PBE0-D3(BJ)//ωB97X-D3(BJ) run on gas-phase bond fission of ReO₂Cl₂ yielding ReOCl₂ + O (remark: not checked against measurements) finished: bond dissociation energy (BDE) at 0 K = 5.63 eV
r²SCAN run on InGaZnO₄ quenched into the amorphous state at 270 K ps⁻¹, O atom (bonded to 3 In at 2.07 to 2.14 Å), melt-quench model no. 2, without defects (remark: such values missed their lab check; a learned potential made the glass) finished: NQCC C_Q for ¹⁷O = 5.44 MHz, asymmetry parameter η of the electric field gradient tensor = 0.17
r²SCAN run on the Al adatom on Al/Li-terminated L12 Al3Li(110), top atoms shifted to the lowest form found in the cut's own cell (remark: not checked against measurements; its lowest form is Al on Li's site plus Li adatom; this form of the face wouldn't be stable in equilibrium) finished: effective formation energy for the stoichiometric composition of the bulk at 300 °C, relative to that bulk = 0.49 eV
r2SCAN on r2SCAN+rVV10 geometries run on α-cristobalite SiO2(101) with 4.9 single silanols per nm², C atom (in CF2O; bonded to 2 F and O, and to O of the surface) of reacted COF2 (turned into CHF2O2 (with OH from the slab, on Si)), coverage 0.61 per nm² (remark: other products may be lower) finished: ground-state Bader charge of C = 2.46 e, Bader atomic charge q(C) in the core-hole final state, hole charge counted = 1.25 e, screening electrons gained by the adsorbate with the core hole (Bader count, which overstates charge transfer) = 0.74
binary-encounter-Bethe (BEB) theory on Hartree-Fock orbitals with an ωB97M-V threshold run on gaseous Cu(OtBu), name: (tert-butoxo)copper (remark: not checked against measurements; Hartree-Fock's electronic state may differ from DFT's) finished: total electron ionization (EI) cross-section maximum = 15.4 Å², electron energy at the ionization cross section maximum = 90 eV
HSE06 on r2SCAN+rVV10 geometries run on free-standing rutile (P42/mnm) GeO₂(100) slab with 6 cation layers, bare surfaces (remark: this method missed its lab check; the k-mesh can miss a band edge) finished: ionization energy (IE) from the bulk VBM to the mean vacuum level of the two faces = 9.57 eV
r2SCAN-D4//ωB97X-D3(BJ) run on gaseous ReOF3, name: trifluorooxorhenium (remark: the singlet is spin-contaminated, so the true gap may differ much) finished: ΔE_elec(singlet − triplet) = 0.13 eV
r²SCAN run on amorphous oxide of In and Ga in the atomic ratio 1:1, O atom (bonded to 1 In and 2 Ga; 3.46 Å from the defect) at interstitial H (charge -1; as H on metal; nearest metals Ga at 1.7 Å, Ga at 2.2 Å, In at 2.3 Å, In at 2.9 Å and Ga at 3.1 Å) (remark: such values missed their lab check; a learned potential made the glass; usually not the lowest form at this charge; includes a lasting rearrangement of the glass) finished: NQCC C_Q for ¹⁷O = 3.11 MHz, asymmetry parameter η of the electric field gradient tensor = 0.66
r2SCAN+rVV10 run on rutile modification of TiO₂, (101) film at 50% of the full misfit strain on WO₂, space group P1 (remark: not checked against measurements; its symmetry isn't settled) finished: VBM O fraction = 0.95, VBM Ti fraction = 0.05, fraction of Ti character at the bottom of the conduction band = 0.96
RPBE run on Ni-Al compound NiAl in Pm3̄m, In_{Ni} (remark: not checked against measurements) finished: formation energy relative to the most stable In site in the extreme Ni-rich limit, where a native defect has zero formation energy = 2.52 eV, formation energy relative to the most stable In site in the extreme Al-rich limit, where a native defect has zero formation energy = 0.71 eV, E_f − E_f,min for In sites at mid-range chemical potentials = 1.62 eV
transition-state theory on r2SCAN+rVV10 (no better than guessing on published processes) run on clean Ru(0001) versus OH/NH-terminated β-Si₃N₄(0001) (6.0 and 6.0 nm⁻², respectively), initial uptake of bis(ethylcyclopentadienyl)ruthenium after the inhibitor bis(dimethylamino)dimethylsilane (100 Pa; a layer with a one-molecule gap in each cell wherever it stays), precursor partial pressure 10 Pa (remark: this method missed its lab check on sticking probabilities; first steps on ideal surfaces, not a film's selectivity; the slab has a lower form; this approach missed its lab check on selectivity; uptake on Ru(0001) may be too high; uptake on hydroxylated Si3N4 is rough) finished: log10 of the uptake rate on Ru(0001) over that on hydroxylated Si₃N₄ at 150 °C = 21.3, log10 of the uptake rate on Ru(0001) over that on hydroxylated Si₃N₄ at 250 °C = 17.0, log10 of the uptake rate on Ru(0001) over that on hydroxylated Si₃N₄ at 350 °C = 14.1
PBEsol ΔSCF on r2SCAN+rVV10 geometries run on NH₂- and NH-covered beta-phase Si₃N₄(0001) (6.0 and 6.0 per nm², respectively), C atom (in C5HF6O2, which has no bond to the surface; bonded to H and 2 C) of reacted hexafluoroacetylacetone (enol) (split into C5HF6O2 (with no bond to the surface) and H (on N)), adsorbed at a surface density of 0.67 × 10¹⁴ per cm² (remark: not checked against measurements; other products may be lower) finished: C 1s BE shift from C bonded to H and 2 C in Hhfac vapor = -3.52 eV
transition-state theory on RPBE//r2SCAN+rVV10 run on H-covered 2×1 Si₀.₇₅Ge₀.₂₅(001) surface, reaction H* + H* → H2(g) (recombinative desorption) at the two atoms of one dimer (Si-H and Si-H), 2.41 nm² simulation cell (remark: r2SCAN+rVV10 missed its lab check on barriers; one random arrangement of the alloy) finished: log10 of the rate coefficient for crossing the barrier, in s⁻¹, at 400 °C = -4.9, log10 of the rate coefficient for crossing the barrier, in s⁻¹, at 600 °C = -0.7, log10 of the rate coefficient for crossing the barrier, in s⁻¹, at 800 °C = 1.9, log10 of the rate coefficient for crossing the barrier, in s⁻¹, at 1000 °C = 3.8
DD-PBE0 run on O-site N in amorphous In-Ga mixed oxide ([In]:[Ga] = 1:5), site: O, original bonds: O–Ga 1.82 Å, O–Ga 1.85 Å, O–In 2.13 Å (remark: a learned potential made the glass; not checked against measurements, and a related check on crystals missed; a single hole may be bound too weakly; one site in one model) finished: effective correlation energy U_eff = 0.59 eV
CCSD(T)//ωB97X-D3(BJ) run on dissociative electron attachment to gas-phase Co(NH₂) giving Co⁻ + NH₂ (remark: not checked against measurements) finished: 0 K thermochemical threshold energy = 1.89 eV
r2SCAN-D4//ωB97X-D3(BJ) run on dissociative electron attachment to gas-phase WCl₅(AsH₃) producing WCl₅⁻ and AsH₃ (remark: not checked against measurements) finished: 0 K thermochemical threshold energy = -2.67 eV
r2SCAN+rVV10//rev-vdW-DF2 run on CH₂CHC* on Ni/Si-terminated NiSi(111) (remark: the same calculation in rev-vdW-DF2 missed its lab check) finished: formation energy with CH₄(g) and H₂(g) as reference states = 3.13 eV
PW6B95-D3(BJ)//ωB97X-D3(BJ) run on the reactant complex of the gas-phase reaction Ru(cyclo[CHCHCHCHN])(EtCp) + SiF(OSiH3)3 → Ru(EtCp)F + Si(OSiH3)3(cyclo[NCHCHCHCH]), singlet; second reactant: a molecular model of a fluoride; surface modeled: silica (remark: not checked against measurements) finished: ΔH(298 K) relative to separated reactants = -36.9 kJ/mol
r2SCAN ΔSCF on r2SCAN+rVV10 geometries run on bare monoclinic HfO2(-111), surface Hf atom (bonded to 6 O, and to N of the adsorbate; 1.0 Å below the adsorbate-free surface's top heavy atom; one of 3 alike) beside the adsorbed product of the step Hf(NEtMe)4 → Hf(NEtMe)3* + NEtMe*, coverage 0.76 per nm² (remark: its lab check passed, but had no case like this; the product may have lower forms; less sure for a transition metal in a compound) finished: Hf 4f7/2 BE shift from the substrate signal = -0.02 eV, initial-state component of the Hf 4f7/2 binding energy shift with respect to the substrate line = 0.01 eV, final-state (screening) contribution to the Hf 4f7/2 binding energy shift from the substrate line = -0.03 eV
r2SCAN-D4/SMD//B3LYP-D4 run on cleavage of the Sc–O bond by HF in water for the Sc(OH)F(H₂O)-OSc(OH)₂(H₂O) cluster model of Sc₂O₃, 3 additional explicit water molecules, 1 M etchant, pathway in which the metal first binds the incoming group (remark: this method missed its lab check; includes the metal's uptake of water; the metal may hold too few waters; forms with a further bridge, which can be much lower, were left out) finished: G(reactant complex) − G(separated reactants) at 25 °C = -76.6 kJ/mol, relative Gibbs energy of TS1 (Sc-F formation, 25 °C, separated reactants taken as zero) = -40.0 kJ/mol, Gibbs free energy of the intermediate (bond intact, new non-water ligand on the metal) relative to the separated reactants at 25 °C = -102.0 kJ/mol, Gibbs free energy change ΔG on going from the separated reactants to the second TS (Sc–O scission) at 25 °C = -61.1 kJ/mol, G_rel of the product complex (25 °C, reference: infinitely separated reactants) = -91.5 kJ/mol
PBE0-D3(BJ)/SMD//B3LYP-D4 with no outer waters run on aqueous half-reaction [MoO2F3(H2O)]⁻ + H⁺ + e⁻ ⇌ [MoOF3(OH)(H2O)]⁻ (remark: the same calculation in ωB97M-V/SMD missed its lab check; the method's mean absolute error on like measurements is 0.38 V) finished: standard reduction potential E° versus the standard hydrogen electrode = 0.21 V
r²SCAN run on amorphous mixed oxide of indium, gallium and zinc in the atomic proportions 1:3:2, Zn atom (bonded to 5 O; to 4 O without the defect; 2.84 Å from the defect) at interstitial H (charge -1; as H on metal; nearest metals Zn at 1.6 Å, Ga at 1.8 Å, Zn at 2.8 Å, Zn at 2.9 Å and Ga at 2.9 Å) (remark: such values missed their lab check; a learned potential made the glass; usually not the lowest form at this charge) finished: ⁶⁷Zn C_Q = -24.9 MHz, asymmetry parameter η of the electric field gradient tensor = 0.87
LAK on r2SCAN geometries run on ZnO (space group P6_3mc) doped with 8.8×10²⁰ cm⁻³ of Mo replacing 2.08% of the Zn atoms, neutral dopants on a regular lattice, r2SCAN cell of the dopant-free crystal, SOC off (remark: the same calculation in HSE06 missed its lab check; the Fermi level is uncertain) finished: Fermi energy referenced to the VBM = 2.852 eV, increase in the optical gap ΔEg,opt = 1.565 eV
r2SCAN+rVV10 + transition-state theory with a kT/h prefactor run on ordinary Si–O bond in the vicinity of the interface of amorphous SiO₂ on amorphous InGaZnO₄, 0.4 Å into the amorphous InGaZnO4 from interface 1, total charge 0, reaction: among the atoms of Si-O + a free H atom, a step that breaks In-O, In-O and Zn-O and forms In-O, Zn-O, Zn-O and O-H (remark: one path at one site in one model; a more direct path may be much lower; not checked against measurements) finished: log10 of the zero-point-energy-corrected forward reaction frequency in Hz (s⁻¹) at 125 °C = 10.1, log10 of the zero-point-energy-corrected forward reaction frequency in Hz (s⁻¹) at 400 °C = 11.5